Simulation summary

Al3Ti (I4/mmm), randomly placed Ti atoms on Al sites, D022 structure, 6.2 per 100 lattice sites, or 8% of the Al sites, begun with parallel moments by PBEsol (remark: relaxed without spin) -> typical nearest-neighbor distance d(Ti–Ti) 2.82 Å, typical interatomic distance from titanium to the closest aluminum atom 2.70 Å, typical nearest-neighbor distance d(Al–Al) 2.72 Å